Computed values

According to transition-state theory on rev-vdW-DF2//r²SCAN+rVV10, the reaction [C4H9S]* + Y(MeCp)3 → MeCp* + [C4H9S]Y(MeCp)2 (Y(MeCp)3 = tris(methylcyclopentadienyl)yttrium) at a full inhibitor layer of butanethiol (bound by BuSH + OH* → C4H9S* + H2O; 3.3 per nm²), less one molecule per cell, on amorphous HfO2 with 6.7 OH per nm² (1.19 nm² cell, gas at 10 Pa) (remark: not checked against measurements; from a constrained structure, not a true saddle; one patch of a glass that a learned potential made; the constraint may raise the top; the products lie above the transition state; the separated products may be too high; with estimated vibrations) has a log₁₀ of the net reaction rate per surface site (s⁻¹) at 150 °C, side reactions ignored of -16.5, a log₁₀ of the net reaction rate per surface site (s⁻¹) at 250 °C, side reactions ignored of -13.8 and a log₁₀ of the net reaction rate per surface site (s⁻¹) at 350 °C, side reactions ignored of -12.0.